Simulation summary

Q: What does r2SCAN give for Al2WO6 (space group P4_2/mnm) (at 600 kelvin)?
A: The lattice thermal conductivity is 6.3 W/(m K), the isotopically pure lattice thermal conductivity is 6.3 W/(m K), the lattice thermal conductivity in 100 nm grains is 4.8 W/(m K), the lattice thermal diffusivity is 1.6 mm²/s, the isochoric heat capacity is 3.86 MJ/(m³ K) and the heat capacity weighted anharmonic linewidth percent of frequency is 3.5.

Task: estimate the r2SCAN result for Ru2Ge3 (space group Pbcn) (at 600 K).
Answer: lattice thermal conductivity 1.6 W/(m K), isotopically pure lattice thermal conductivity 1.6 W/(m K), lattice thermal conductivity in 100 nm grains 1.4 W/(m K), lattice thermal diffusivity 0.58 mm²/s, isochoric heat capacity 2.67 MJ/(m³ K) and heat capacity weighted anharmonic linewidth percent of frequency 3.4

Task: estimate the r²SCAN+rVV10 result for Y2MgSe4 spinel (at 600 kelvin).
Answer: lattice thermal conductivity 2.8 W/(m K), isotopically pure lattice thermal conductivity 2.8 W/(m K), lattice thermal conductivity in 100 nm grains 1.8 W/(m K), lattice thermal diffusivity 1.9 mm²/s, isochoric heat capacity 1.47 MJ/(m³ K) and heat capacity weighted anharmonic linewidth percent of frequency 2.8

Task: estimate the r2SCAN result for MoNi4 (space group I4/m) (at 600 K) (remark: metallic, and in good metals electrons carry most of the heat; by r2SCAN, their part is 22 W/(m K) at 300 K; the lattice part leaves out scattering by electrons, so may be too high).
Answer: lattice thermal conductivity (a) 8.9 W/(m K), lattice thermal conductivity (b) 8.9 W/(m K) and lattice thermal conductivity (c) 10 W/(m K)